Simulation summary

compound, space group, case, method, calculated smallest direct gap [eV], observed
hexagonal ZnTe (zinc telluride), "P6422, no. 181", -, PBEsol, 0.493, ZnTe (F-43m): band gap 2.26 eV (bulk)
cubic ordered InP0.25As0.75, "P-43m, no. 215", -, HSE06+D3(BJ), 0.661, -
orthorhombic Ca2TiSnO6, "Pmm2, no. 25", -, PBE, 3.203, -
delta-H3AlO3, -, -, HSE06@PBE, 7.532, -
orthorhombic ordered Hf0.25Ti0.75O2, "Cmmm, no. 65", -, GW (G₀W₀@PBE), 3.594, -
AgAsO3, C2/c, -, r2SCAN, 1.227, -
rhombohedral Sc5AlN6, "R32, no. 155", -, HSE06, 2.895, -
tetragonal InGaAl2N4, "I-4, no. 82", under 2.5 GPa, GW (G₀W₀@PBE), 3.383, -